Computed values

Ag2ZnSiS2TeSe (Cm) by rev-vdW-DF2 (remark: doubtful: it includes the strain energy of another functional's geometry) => mixing enthalpy with respect to Fmm2 Ag2ZnSiS2Se2 and Fmm2 Ag2ZnSiS2Te2 -2.741 meV atom⁻¹